[HSE06] β-Si3N4, gold atom occupying a silicon lattice site, net spin 1 μB at charge 0 and 0 μB at charge -1 (remark: the spin is unsure; such energies were too low in their lab check): vertical luminescence energy for conduction-band electron capture, initial defect charge 0 = 3.88 eV, vertical photoionization energy for electron emission from charge state -1 = 5.10 eV, vertical photoluminescence energy for hole capture at charge -1 = 0.67 eV, vertical photoionisation energy for hole release from charge state 0 = 1.89 eV
[HSE06] monoclinic HfO2 (P2_1/c, monoclinic), lead atom occupying a hafnium lattice site, net spin 1 μB at charge -1 and 0 μB at charge -2 (remark: one charge is never the lowest (negative U); such energies were too low in their lab check): vertical luminescence energy for conduction-band electron capture, initial defect charge -1 = 1.57 eV, vertical photoionization energy for electron emission from charge state -2 = 3.65 eV
[HISS] alpha-quartz SiO2 (P3221), Cr on Si's site, net spin 1 μB at charge +1 and 2 μB at charge 0 (remark: such values missed their lab check): vertical luminescence energy for conduction-band electron capture, initial defect charge +1 = 5.96 eV, vertical photoionization energy for electron emission from charge state 0 = 8.43 eV, vertical photoluminescence energy for hole capture at charge 0 = 0.55 eV, vertical photoionisation energy for hole release from charge state +1 = 3.02 eV
[HSE06] alpha-GaN, beryllium atom occupying a gallium lattice site, net spin 1 μB at charge 0 and 0 μB at charge -1 (remark: this level is far from its measurements; such energies were too low in their lab check): vertical luminescence energy for conduction-band electron capture, initial defect charge 0 = 1.58 eV, vertical photoionisation energy for hole release from charge state 0 = 1.63 eV
[r2SCAN] diamond cubic Si (Fd-3m), Ga on Si's site next to a vacancy of Si, net spin 1 μB at charge 0 and 2 μB at charge -1 (remark: the spin is unsure; such energies were too low in their lab check): vertical luminescence energy for conduction-band electron capture, initial defect charge 0 = 0.18 eV, vertical photoionization energy for electron emission from charge state -1 = 0.41 eV, vertical photoluminescence energy for hole capture at charge -1 = 0.36 eV, vertical photoionisation energy for hole release from charge state 0 = 0.59 eV
[r2SCAN] 4H-SiC (P63mc), Be on Si's site, on the hexagonal site of Si, net spin 1 μB at charge -1 and 0 μB at charge -2 (remark: such energies were too low in their lab check): vertical luminescence energy for conduction-band electron capture, initial defect charge -1 = 1.16 eV, vertical photoionisation energy for hole release from charge state -1 = 1.45 eV